Computed values

## SrTa2H6 (Cc, #9)
r²SCAN, harmonic results
lowest optical phonon frequency ω_opt(Γ) in r2SCAN (< 0 if imaginary): 40 cm⁻¹
r2SCAN wavenumber of the highest optical mode at Γ excluding the non-analytical term: 1805 cm⁻¹
lowest cell-doubling phonon frequency (r2SCAN, negative if imaginary): -154 cm⁻¹
r2SCAN most negative phonon frequency (0 if no imaginary modes): -154 cm⁻¹
phonon cutoff frequency from r2SCAN: 1805 cm⁻¹